Computed values

r2SCAN+rVV10 predicts that Bi2Na2K3Cs [P3m1] has a m_n* parallel to the (001) plane of 0.11 m_0 and an electron effective mass along [001] of 0.16 m_0.
r2SCAN gives CaGe2O5 [Pbam] a band gap pressure coefficient of 63.4 meV/GPa, a calculated hydrostatic deformation potential of the gap (dE_g/dlnV) of -10.3 eV, a calculated derivative of the smallest direct gap with respect to ln V of -10.6 eV and a bulk modulus under hydrostatic loading of 162 GPa.
r2SCAN predicts that Zn2Pt4TiMg [P4/mmm] (remark: elastically unstable) has a density ρ of 13.8 g cm⁻³.
r2SCAN gives CsTlPbF6 [P312] an E_above_hull of 64 meV per atom, a cohesion energy of 3.61 eV/atom, a density ρ of 5.17 g cm⁻³ and a formation energy E_f calculated with spin–orbit coupling (SOC) of -2.347 eV/atom.